Calculated properties

When substitutional lead on an palladium site in a-Pd78Cu6Si16 (averaged over sites) is calculated with r2SCAN (remark: a learned potential made the glass), the net atomic charge of Pb from Bader analysis is 0.60 e, the Bader volume of Pb is 18.1 Å^3, the Pb magnetic moment is 0.0 Bohr magnetons and the distance from Pb to its nearest neighbor is 2.68 Å.

When substitutional Pb on the Si site at the (111) intrinsic stacking fault in cubic SiC (space group F-43m) (charge state 0) is calculated with r2SCAN (VASP), the net atomic charge of Pb from Bader analysis, site nearest the fault plane is 1.1 e, the minimum Pb–C separation for the site nearest the fault plane is 2.149 Å, the Pb off-site displacement (site nearest the fault plane) is 0.03 Å, the Q_Bader(Pb), far from the fault is 1.1 e, the d_min(Pb–C) far from the fault is 2.149 Å and the off-center displacement of Pb far from the fault is 0.00 Å.

We ran r2SCAN on Pb_Ta at the (112) CTB in cubic Ta (space group Im-3m) (after a lateral shift from the ideal structure) and found that its net atomic charge of Pb from Bader analysis, site nearest the fault plane is -0.89 e, its shortest interatomic distance from Pb at the site adjacent to the fault plane (closest site) is 2.932 Å, its Q_Bader(Pb), far from the fault is -0.90 e, its shortest interatomic distance to Pb at a site far from the fault is 2.97 Å and its relaxation volume Ω_rel in the bulk-like region distant from the fault is 5.1 Å^3.

We ran r2SCAN+rVV10 on a lone Pb atom on free-standing graphene with a V3 trivacancy (at its final position after adsorption) and found that its net atomic charge of Pb from Bader analysis is 0.97 e, its Pb magnetic moment (Hirshfeld) is 0.00 Bohr magnetons, its net spin moment is 0 Bohr magnetons and its minimum Pb–C distance is 2.30 Å.

We ran r2SCAN+rVV10 on Pb (single atom) / free-standing pristine 1L 1T-TiS2 (at its final position after adsorption) and found that its net atomic charge of Pb from Bader analysis is 1.09 e, its minimum Pb–S distance is 2.67 Å and its minimum Pb–Ti distance is 3.38 Å.

When an interstitial Pb atom in OSG (SiCOH) with two methyl groups per three Si atoms (q = +1, average of the lowest-energy sites of the cells) is calculated with r2SCAN (remark: the glass is a bond-switching model), the net atomic charge of Pb from Bader analysis is 0.88 e and the net spin moment is 1 Bohr magnetons.

We ran r2SCAN on an added Pb atom in a-Al2O3 (q = 0, average of the lowest-energy sites of the cells) (remark: a learned potential made the glass; charge or spin leaves the guest in some cells) and found that its net atomic charge of Pb from Bader analysis is 0.14 e and its net spin moment is 0.5 Bohr magnetons.

We ran r2SCAN+rVV10 on single Pb atom on freestanding 1H-WSe2 monolayer with one Se vacancy in the top Se layer (at the site where it settles coming from above) and found that its net atomic charge of Pb from Bader analysis is 0.43 e, its Pb magnetic moment (Hirshfeld) is 0.30 Bohr magnetons, its net spin moment is 2 Bohr magnetons and its minimum Pb–W distance is 3.05 Å.

We ran r2SCAN+rVV10 on one Pb atom on free-standing monolayer h-BN with an isolated B vacancy, rim-substituted by 3 O atoms (at its final position after adsorption) and found that its net atomic charge of Pb from Bader analysis is 0.06 e, its Pb magnetic moment (Hirshfeld) is 1.69 Bohr magnetons, its net spin moment is 2 Bohr magnetons and its minimum Pb–O distance is 3.00 Å.

When Pb_Nb at the (112) CTB in cubic Nb (space group Im-3m) (after a lateral shift from the ideal structure) is calculated with r2SCAN, the net atomic charge of Pb from Bader analysis, site nearest the fault plane is -0.96 e, the shortest interatomic distance from Pb at the site adjacent to the fault plane (closest site) is 2.925 Å, the Q_Bader(Pb), far from the fault is -0.97 e, the shortest interatomic distance to Pb at a site far from the fault is 2.966 Å and the relaxation volume Ω_rel in the bulk-like region distant from the fault is 5.3 Å^3.

We ran rev-vdW-DF2 on Pb (single atom) / free-standing pristine 1L 1H-TaS2 (at its final position after adsorption) and found that its net atomic charge of Pb from Bader analysis is 0.98 e, its Pb magnetic moment (Hirshfeld) is 0.00 Bohr magnetons, its net spin moment is 0 Bohr magnetons, its minimum Pb–S distance is 2.70 Å and its minimum Pb–Ta distance is 3.41 Å.

We ran r2SCAN on substitutional Pb on the Mo site at the maximum of the generalized stacking fault energy (GSFE) curve for 1/2[11-1] slip on the (112) plane in cubic Mo (space group Im-3m) and found that its net atomic charge of Pb from Bader analysis, site nearest the fault plane is -0.38 e, its shortest interatomic distance from Pb at the site adjacent to the fault plane (closest site) is 2.782 Å, its Q_Bader(Pb), far from the fault is -0.40 e, its shortest interatomic distance to Pb at a site far from the fault is 2.821 Å and its relaxation volume Ω_rel in the bulk-like region distant from the fault is 6.3 Å^3.

We ran r2SCAN+rVV10 on one Pb atom on free-standing pristine monolayer 1T-HfS2 (where it lands) and found that its net atomic charge of Pb from Bader analysis is 1.08 e, its minimum Pb–S distance is 2.69 Å and its minimum Pb–Hf distance is 3.49 Å.

We ran r2SCAN on an extra Pb atom in amorphous Si3N4 (charge 0, mean over cells) (remark: a learned potential made the glass; the guest binds to a flaw of the glass in some cells) and found that its Bader atomic charge of Pb at the migration starting point is 1.23 e, its total spin magnetic moment at the initial NEB endpoint is 0 Bohr magnetons, its nearest-neighbour distance of Pb in the initial state of migration is 2.37 Å and its strain energy of the amorphous host at the initial state of the hop is 4.55 eV.

We ran r2SCAN on substitutional Pb on the W site at the maximum of the generalized stacking fault energy (GSFE) curve for 1/2[1-11] slip on the (110) plane in cubic W (space group Im-3m) and found that its net atomic charge of Pb from Bader analysis, site nearest the fault plane is -0.28 e, its shortest interatomic distance from Pb at the site adjacent to the fault plane (closest site) is 2.806 Å, its Q_Bader(Pb), far from the fault is -0.26 e, its shortest interatomic distance to Pb at a site far from the fault is 2.824 Å and its relaxation volume Ω_rel in the bulk-like region distant from the fault is 5.8 Å^3.

When an added Pb atom in a-SiO2 (q = +1, mean over supercells) is calculated with r2SCAN (remark: a learned potential made the glass), the Bader charge of lead (Pb) at the saddle point of the diffusion hop is 0.85 e, the total magnetic moment at the transition state of migration is 1 Bohr magnetons, the d_min(Pb–X), X = any atom, migration saddle point is 2.52 Å and the glass strain energy at the top of the migration barrier is 0.65 eV.